Simulation summary

r2SCAN gives Mn2GaBi [P4/nmm] a V/N of 20.4 Å³ per atom. r2SCAN gives Ag4HfBa [Pmma] a V/N of 24.6 Å³ per atom. r2SCAN+rVV10 predicts that InBi2Te3 [R-3m] has a V/N of 35.4 Å³ per atom. r2SCAN+rVV10 gives TiLaAs2 [P2/m] a V/N of 22.9 Å³ per atom.